We ran PBE0-D3(BJ) on the gas-phase reaction SnBr3 → SnBr2 + Br and found that its R(Sn-Br_LG) in the reactant, LG = leaving group is 2.489 Å, its total Wiberg-Mayer bond index to the leaving ligand is 0.93, its relaxed bond force constant k_relaxed for the bond that dissociates is 167 N/m, its QTAIM charge of the leaving ligand in the reactant is -0.45 e and its unrelaxed electronic dissociation energy is 171 kJ/mol.